Computed values

At the GGA-PBE level, La3GdPt4Bi4 (P-43m) shows a lattice constant a of 6.929 angstrom.